compound  space group  method  density of electronic states at εF [per eV per atom]
Zr2FePt3Si4  P-4m2  DFT-r2SCAN  0.20
Al2Zn3Au8  Cmmm, no. 65  DFT-r2SCAN  0.30
Ag4AsSe3  Cc, no. 9  DFT-r2SCAN  0.18
InNb4C2Sb  P-6m2, no. 187  DFT-r2SCAN  0.36
Al4GaCu3La2  P-4m2, no. 115  DFT-r2SCAN  0.42
AgPd2Sr2  C2/c, no. 15  DFT-r2SCAN  0.29
Ni3Ge2  Cmcm  DFT-r2SCAN  0.39
La3Ba2Si7  P-62m, no. 189  DFT-r2SCAN  0.52